When the Va_B (q = 0) defect in InBPAs (space group Pmm2) (32-atom host supercell) is calculated with r2SCAN, the mean outward relaxation of the nearest neighbours around the defect is 0.056 Å and the maximum atomic displacement in the host lattice is 0.260 Å.

We ran PET-OMat-S (machine-learned potential) on U3FePt2Ga3 (space group P-6) and found that its polycrystalline transverse sound velocity is 1.975 km/s and its Debye temperature (elastic) is 248.9 K.